Calculated properties

[r2SCAN] Gd1 H8 Ta3 (Pm-3m): ρ_calc = 11.53 g/cm³, energy relative to competing phases = 126 meV per atom, cohesion energy = 4.09 eV atom⁻¹, electronic density of states at the Fermi level N(E_F) = 0.38 per eV per atom
[r2SCAN] NiPtCuGa (P4/nmm): bulk resistivity at room temperature = 5.7 uOhm cm
[r2SCAN] monoclinic copper germanium sulphide: electron band mass = 0.18 m0
[phonons alone in PBEsol, at 300 K] WC-type molybdenum mononitride: electron mean free path at 300 K = 3.2 nm
[r2SCAN] Ru2OsBe (P4/mmm): ρ_calc = 13.67 g/cm³, cohesion energy = 6.21 eV atom⁻¹, electronic density of states at the Fermi level N(E_F) = 0.711 per eV per atom
[r2SCAN+rVV10] AgSbSe2 (Fd-3m): net magnetization = 0.00 Bohr magnetons per atom
[r2SCAN+D4] VTe4I (P-1): net magnetization = 0.00 Bohr magnetons per atom
[linear response in PBEsol] Pb2 Tc1 Zr6 (P-62m): λ = 0.76
[HSE06] Ag1 Na1 Se1 (P4/nmm): net magnetization = 0.00 Bohr magnetons per atom
[r2SCAN] Ge1 La1 Ni1 (I4_1md): cell volume per atom = 21.1 Å^3/atom
[PBEsol] La1 Nb2 O7 Rb1 (Ima2): cell volume per atom = 15.0 Å^3/atom
[a learned potential, quasi-harmonic to first order, on a structure that the potential relaxed and DFT didn't] Ge3 Ho1 Pd4 (P4/mmm): mean linear thermal expansivity at 300 K calculated with a machine-learned force field (MLFF) = 12.5 ×10⁻⁶ K⁻¹, Grüneisen parameter γ at 300 K (MLIP) = 2.19, MLIP-predicted isochoric thermal pressure coefficient at 300 K = 5.07 MPa/K, linear thermal expansion coefficient along the a axis at 300 K from a machine-learning potential = 21.9 ×10⁻⁶ K⁻¹, MLIP-predicted axial thermal expansion coefficient α_b at 300 K = 21.9 ×10⁻⁶ K⁻¹, thermal expansion coefficient along the c axis at 300 K from a machine-learned potential = -6.1 ×10⁻⁶ K⁻¹
[r2SCAN] C3 Sc1 Ta2 (P-3m1): net magnetization = 0.00 Bohr magnetons per atom
[HSE06] F4 Ge1 Sn1 (C2): calculated minimum direct band gap = 4.64 eV
[r2SCAN] Cr1 Ir1 (P4/mmm): net magnetization = 0.00 Bohr magnetons per atom
[a learned potential, quasi-harmonic to first order, on a structure that the potential relaxed and DFT didn't] LaRh6CuGa9 (I4mm): mean linear thermal expansivity at 300 K calculated with a machine-learned force field (MLFF) = 12.6 ×10⁻⁶ K⁻¹, linear thermal expansivity α averaged over 300–1000 K with a machine-learned force field = 13.0 ×10⁻⁶ K⁻¹, Grüneisen parameter γ at 300 K (MLIP) = 2.08, MLIP-predicted isochoric thermal pressure coefficient at 300 K = 5.44 MPa/K, linear thermal expansion coefficient along the a axis at 300 K from a machine-learning potential = 11.2 ×10⁻⁶ K⁻¹, MLIP-predicted axial thermal expansion coefficient α_b at 300 K = 11.2 ×10⁻⁶ K⁻¹